Compound, Space group, Case, Method, Result
Sc2ZrGa, P4/mmm, -, HSE06, density of states N(E) averaged over approximately EF ± 0.2 eV 0.652 states/eV per atom; mean magnitude of the group velocity on the Fermi surface 3.855 10⁵ m/s; GH 53.58 GPa; E_Hill 131.7 GPa; stiffness matrix element C11 146.9 GPa; stiffness matrix element C12 30.18 GPa
NbRh3Al2, P4/mmm, -, PBEsol, density of states N(E) averaged over approximately EF ± 0.2 eV 0.344 states/eV per atom; GH 118.4 GPa; E_Hill 302.3 GPa; stiffness matrix element C11 390.6 GPa; stiffness matrix element C12 123.5 GPa; stiffness matrix element C13 161.5 GPa
ScAuAg, I4mm, "+2% strain along [110], no Poisson relaxation", PBEsol, density of states N(E) averaged over approximately EF ± 0.2 eV 0.377 states/eV per atom; mean magnitude of the group velocity on the Fermi surface 5.395 10⁵ m/s; E_strain 4.785 meV atom⁻¹; uniaxial stress σ (positive in tension) 4.207 GPa
L12 ScRh₃, -, in the TaRh₃ lattice, WC, density of states N(E) averaged over approximately EF ± 0.2 eV 0.901 states/eV per atom; mean magnitude of the group velocity on the Fermi surface 4.067 10⁵ m/s
Ta₃Cu₂, I4/mmm, -, HSEsol, density of states N(E) averaged over approximately EF ± 0.2 eV 0.434 states/eV per atom
AuGeAs₂, C2/m, pressurized to 5 GPa, r2SCAN, density of states N(E) averaged over approximately EF ± 0.2 eV 0.314 states/eV per atom; mean magnitude of the group velocity on the Fermi surface 9.696 10⁵ m/s
CoB, P63/mmc, on the lattice of IrB, r2SCAN, "density of states N(E) averaged over approximately EF ± 0.2 eV 0.305 states/eV per atom; mean magnitude of the group velocity on the Fermi surface 3.433 10⁵ m/s; max. atomic spin moment ms 0.000 Bohr magnetons; isotropically averaged Drude plasma energy 3.377 eV; basal-plane Drude plasma energy ħω_p 3.195 eV; bare c-axis plasma frequency ωp,c 3.714 eV"
Ta₂CuAl₅, P4/mmm, in the Mo₂CuAl₅ lattice, r2SCAN, density of states N(E) averaged over approximately EF ± 0.2 eV 0.518 states/eV per atom
YAu, Cmcm, -, r2SCAN, density of states N(E) averaged over approximately EF ± 0.2 eV 0.682 states/eV per atom; mean magnitude of the group velocity on the Fermi surface 3.906 10⁵ m/s; isotropically averaged Drude plasma energy 3.778 eV; ⟨ρλ⟩ (orientational average) 16.25 10⁻¹⁶ Ω m²
Y₂PtAg, P4/mmm, -, PBEsol+SOC, density of states N(E) averaged over approximately EF ± 0.2 eV 0.693 states/eV per atom; mean magnitude of the group velocity on the Fermi surface 5.272 10⁵ m/s
Ti₂Zr₂N₃, C2/m, -, rSCAN, density of states N(E) averaged over approximately EF ± 0.2 eV 0.365 states/eV per atom
Hg₃BeSe₂Te₂, R3m, -, PBEsol, density of states N(E) averaged over approximately EF ± 0.2 eV 0.042 states/eV per atom
CaMgIn, P4/nmm, pressurized to 2 GPa, r2SCAN, density of states N(E) averaged over approximately EF ± 0.2 eV 0.387 states/eV per atom
CaScSeS, R3m, -, HSE06, density of states N(E) averaged over approximately EF ± 0.2 eV 0.360 states/eV per atom; mean magnitude of the group velocity on the Fermi surface 5.757 10⁵ m/s; GH 51.22 GPa; E_Hill 125.1 GPa; stiffness matrix element C11 139.1 GPa; stiffness matrix element C12 35.19 GPa
CoAlGe, P4/nmm, -1% equibiaxial strain in (110), HSE06, density of states N(E) averaged over approximately EF ± 0.2 eV 0.248 states/eV per atom; spin polarization P close to the Fermi level 4.52 %; max. atomic spin moment ms 0.891 Bohr magnetons; E_strain 2.528 meV atom⁻¹; half-trace of the in-plane stress tensor (compression negative) -2.963 GPa
Ti₅Ru, Cmmm, +3% uniaxial strain parallel to [100], PBEsol, density of states N(E) averaged over approximately EF ± 0.2 eV 1.292 states/eV per atom; E_strain 7.691 meV atom⁻¹; uniaxial stress σ (positive in tension) 5.110 GPa
WGeSi, P4/mmm, -, HSE06, density of states N(E) averaged over approximately EF ± 0.2 eV 0.074 states/eV per atom
CdZrAg, P6₃/mmc, -, HSE06, density of states N(E) averaged over approximately EF ± 0.2 eV 0.484 states/eV per atom
ordered PbGe₀.₂₅Sn₀.₇₅, Cmm2, +3.6% uniaxial strain parallel to [001], r2SCAN+SOC, density of states N(E) averaged over approximately EF ± 0.2 eV 0.152 states/eV per atom; E_strain 4.381 meV atom⁻¹; uniaxial stress σ (positive in tension) 1.087 GPa
Sc3NiCu2, Cmmm, -3% biaxial strain in the (001) plane, r2SCAN, density of states N(E) averaged over approximately EF ± 0.2 eV 0.644 states/eV per atom; half-trace of the in-plane stress tensor (compression negative) -4.737 GPa
ZrRuRh₂B, P4/mmm, -, LDA+SOC, density of states N(E) averaged over approximately EF ± 0.2 eV 0.601 states/eV per atom
TiNb5, Cmmm, -, r2SCAN+SOC, density of states N(E) averaged over approximately EF ± 0.2 eV 1.464 states/eV per atom
In2Al2PSb3, R3m, -3% biaxial strain in the (0001) plane, LAK, density of states N(E) averaged over approximately EF ± 0.2 eV 0.026 states/eV per atom
Ag2Cu, P63/mmc, -, r2SCAN, "density of states N(E) averaged over approximately EF ± 0.2 eV 0.266 states/eV per atom; isotropically averaged Drude plasma energy 8.837 eV; basal-plane Drude plasma energy ħω_p 8.894 eV; bare c-axis plasma frequency ωp,c 8.722 eV; ⟨ρλ⟩ (orientational average) 8.353 10⁻¹⁶ Ω m²; ρλ perpendicular to the c-axis 8.132 10⁻¹⁶ Ω m²"